Computed values

Task: estimate the HSE06 result for monoclinic KNaSe$_3$V (C2/c, monoclinic).
Answer: theoretical E$_g$ 1.12 eV

Q: What does HSE06 give for rhombohedral Ce$_3$LiPa$_3$S$_8$ (R$\bar{3}$m, rhombohedral)?
A: The theoretical E$_g$ is 0.00 eV.

Q: What does HSE06 give for RbNbCl6 (C2/c)?
A: The theoretical E$_g$ is 3.31 eV.

Task: estimate the HSE06 result for monoclinic Cs$_2$F$_7$Te (C2/c, monoclinic).
Answer: theoretical E$_g$ 1.58 eV

Q: What does r²SCAN give for orthorhombic SbTa$_2$V (Ama2, orthorhombic)?
A: The theoretical E$_g$ is 0.00 eV.

Task: estimate the HSE06 result for monoclinic S$_4$SbU (C2/m, monoclinic).
Answer: theoretical E$_g$ 1.51 eV

Task: estimate the HSE06 result for orthorhombic AgBr$_5$Na$_4$ (Immm, orthorhombic).
Answer: theoretical E$_g$ 3.76 eV

Q: What does HSE06 give for EuY2S3 (P-3m1)?
A: The theoretical E$_g$ is 0.00 eV.